Sn4AuAg3Sr2 (P-4m2)
functional: DFT-r2SCAN
electrons per atom (filled shells, Sn 5p): 3.2
band centre from the Fermi level (filled shells, Sn 5p): -2.59 eV

In2Hg2Sr (I4/mmm)
functional: DFT-r2SCAN
plasma frequency: 5.77 eV
rms Fermi velocity: 9.70 ×10⁵ m/s
resistivity times mean free path: 14.7 ×10⁻¹⁶ Ω m²
lowest plasma frequency: 5.05 eV
highest plasma frequency: 6.10 eV
resistivity times mean free path along best axis: 13.3 ×10⁻¹⁶ Ω m²